Simulation summary

## intermetallic TaRh2 in Cmmm, (100) face, 3.9 Å film
DFT-r2SCAN results
DOS near E_F (about ±0.2 eV): 0.771 states/eV per atom

## intermetallic V5Cu in Cmmm, (010) face, 18.0 Å film
DFT-r2SCAN results
DOS near E_F (about ±0.2 eV): 1.353 states/eV per atom

## Y3C2 in P-3m1, (11-20) surface, 3.6 Å film
DFT-HSE06 results
DOS near E_F (about ±0.2 eV): 0.263 states/eV per atom

## intermetallic La3In2Ga in P-3m1, (10-10) face, 4.7 Å film
DFT-r2SCAN results
DOS near E_F (about ±0.2 eV): 0.875 states/eV per atom

## intermetallic Sc5Ru4Ga in P4/mmm, (101) face, 9.4 Å film
vdW-DF2 results
DOS near E_F (about ±0.2 eV): 0.756 states/eV per atom

## Nb2Mo2CN3 in P2/m, (110) surface, 12.7 Å film
DFT-PBEsol results
DOS near E_F (about ±0.2 eV): 0.500 states/eV per atom

## Sc5SiTe4 in I4/m, (100) face, 18.2 Å film
DFT (LDA) results
DOS near E_F (about ±0.2 eV): 0.566 states/eV per atom

## Pd3In in Pmmn
mBEEF results
DOS near E_F (about ±0.2 eV): 0.401 states/eV per atom